Calculated properties

## ScPd2Ge (Fm-3m, #225)
r2SCAN results
theoretical density: 8.58 g/cm³
energy relative to competing phases: 92 meV per atom
energy of cohesion: 4.81 eV atom⁻¹
N(EF): 0.43 per eV per atom

## Cs2Au6Br (P-3, #147)
optB86b-vdW results
theoretical density: 9.31 g/cm³
N(EF): 0.20 per eV per atom

## SiO2 (C2/m, #12)
r2SCAN+rVV10 results
theoretical density: 2.42 g/cm³
energy of cohesion: 6.52 eV atom⁻¹
experimental value: SiO2 (amorphous, fused silica): density 2.21 g/cm³ (298 K); SiO2 (amorphous, silica glass): cohesive energy 6.42 eV per atom (mean atomisation enthalpy)

## NSOF7 (P1, #1)
rev-vdW-DF2 results
theoretical density: 2.19 g/cm³
energy relative to competing phases: 15 meV per atom

## GeO2 (I4/m, #87)
r2SCAN+U results
theoretical density: 5.10 g/cm³
experimental value: GeO2 (rutile, P42/mnm): density 6.2777 g/cm³ (298 K, X-ray density)

## PdHg (P63/mmc)
r2SCAN results
theoretical density: 13.91 g/cm³
energy of cohesion: 2.42 eV atom⁻¹
N(EF): 0.326 per eV per atom
experimental value: PdHg (potarite, P4/mmm): density 14.88 g/cm³ (measured on natural mineral)

## LuHg2 (P6/mmm, #191)
r2SCAN results
theoretical density: 13.99 g/cm³
energy of cohesion: 2.12 eV atom⁻¹
N(EF): 0.499 per eV per atom

## Zr4NbN2 (I4/mmm, #139)
PBEsol results
theoretical density: 7.35 g/cm³
energy relative to competing phases: 97 meV per atom
N(EF): 0.70 per eV per atom

## MgInSb (P4/nmm, #129)
r2SCAN+rVV10 results
theoretical density: 5.37 g/cm³
energy relative to competing phases: 104 meV per atom
energy of cohesion: 2.63 eV atom⁻¹
N(EF): 0.03 per eV per atom

## Hf2Ti3NbN6 (C2/m, #12)
r2SCAN results
theoretical density: 8.98 g/cm³
energy relative to competing phases: 56 meV per atom
energy of cohesion: 6.94 eV atom⁻¹
N(EF): 0.39 per eV per atom

## K4ZnO3 (Cc, #9)
r2SCAN results
theoretical density: 2.75 g/cm³
energy relative to competing phases: 27 meV per atom
energy of cohesion: 3.04 eV atom⁻¹

## MnAg3 (Cmmm, #65)
r2SCAN results
theoretical density: 9.26 g/cm³
energy relative to competing phases: 69 meV per atom
energy of cohesion: 2.90 eV atom⁻¹
N(EF): 0.37 per eV per atom

## Pd5GaSe (P4/mmm)
r2SCAN results
theoretical density: 10.19 g/cm³
energy relative to competing phases: 23 meV per atom
energy of cohesion: 4.08 eV atom⁻¹
N(EF): 0.52 per eV per atom

## K4Cd4W3MoTe8Cl12 (R3, #146)
r2SCAN results
theoretical density: 4.90 g/cm³
energy relative to competing phases: 51 meV per atom
energy of cohesion: 3.32 eV atom⁻¹

## Hf3S4 (Cmmm, #65)
r2SCAN results
theoretical density: 8.33 g/cm³
energy relative to competing phases: 98 meV per atom
energy of cohesion: 6.09 eV atom⁻¹
N(EF): 0.40 per eV per atom

## FeVO3 (R3c)
r2SCAN+U results
theoretical density: 5.06 g/cm³
energy relative to competing phases: 16 meV per atom

## Sn3Ge4Si (Pmn2_1, #31)
r2SCAN+rVV10 results
theoretical density: 5.33 g/cm³
energy relative to competing phases: 49 meV per atom
energy of cohesion: 3.88 eV atom⁻¹

## CaLu3Sc4Ir8 (Pm-3m, #221)
r2SCAN results
theoretical density: 13.46 g/cm³
energy relative to competing phases: 54 meV per atom
energy of cohesion: 6.46 eV atom⁻¹
N(EF): 0.20 per eV per atom

## CdInGeAsSeCl2 (P-3m1)
r2SCAN results
theoretical density: 4.53 g/cm³
energy relative to competing phases: 38 meV per atom
energy of cohesion: 2.96 eV atom⁻¹

## InSn (P63/mmc)
r2SCAN results
theoretical density: 7.22 g/cm³
energy relative to competing phases: 118 meV per atom
energy of cohesion: 2.71 eV atom⁻¹
N(EF): 0.51 per eV per atom

## Pb2Ti3SnW3O18 (P-1, #2)
r2SCAN results
theoretical density: 7.52 g/cm³
energy relative to competing phases: 24 meV per atom
energy of cohesion: 6.09 eV atom⁻¹

## Pb12Bi2Se15 (I4/m)
r2SCAN+rVV10 results
theoretical density: 7.94 g/cm³
energy relative to competing phases: 19 meV per atom
energy of cohesion: 3.47 eV atom⁻¹

## cubic ZrOS
r2SCAN results
theoretical density: 4.94 g/cm³
energy relative to competing phases: -30 meV per atom
energy of cohesion: 6.63 eV atom⁻¹
experimental value: density 4.87 g/cm³ (cubic)

## BaCu (P6_3/mmc, #194)
r2SCAN+rVV10 results
theoretical density: 4.79 g/cm³
energy relative to competing phases: -14 meV per atom
energy of cohesion: 3.20 eV atom⁻¹
N(EF): 0.51 per eV per atom

## InGaAl5Sb5As2 (P1, #1)
r2SCAN results
theoretical density: 4.57 g/cm³
energy relative to competing phases: 33 meV per atom
energy of cohesion: 3.31 eV atom⁻¹

## FeNi3 (P6_3/mmc, #194)
r2SCAN results
theoretical density: 8.89 g/cm³
energy relative to competing phases: 21 meV per atom
energy of cohesion: 4.76 eV atom⁻¹
N(EF): 0.65 per eV per atom

## LaTe2S (I41/amd)
r2SCAN+rVV10 results
theoretical density: 6.16 g/cm³
energy relative to competing phases: -21 meV per atom
energy of cohesion: 4.57 eV atom⁻¹
N(EF): 0.16 per eV per atom

## Ba2PbTiO6 (Amm2, #38)
r2SCAN results
theoretical density: 7.12 g/cm³
energy relative to competing phases: 18 meV per atom
energy of cohesion: 5.51 eV atom⁻¹

## Ca2Y6SbSe7 (R-3m, #166)
r2SCAN results
theoretical density: 5.33 g/cm³
energy relative to competing phases: 6 meV per atom
energy of cohesion: 5.08 eV atom⁻¹
N(EF): 0.31 per eV per atom

## SbSe2 (C2/m, #12)
r2SCAN+rVV10 results
theoretical density: 5.64 g/cm³
energy relative to competing phases: -2 meV per atom
energy of cohesion: 2.98 eV atom⁻¹

## MgIn2Te2Se2 (C2, #5)
r2SCAN+rVV10 results
theoretical density: 4.98 g/cm³
energy relative to competing phases: 41 meV per atom
energy of cohesion: 3.25 eV atom⁻¹

## InGa3Se4 (P6_3mc, #186)
r2SCAN+rVV10 results
theoretical density: 5.17 g/cm³
energy relative to competing phases: 19 meV per atom
energy of cohesion: 3.47 eV atom⁻¹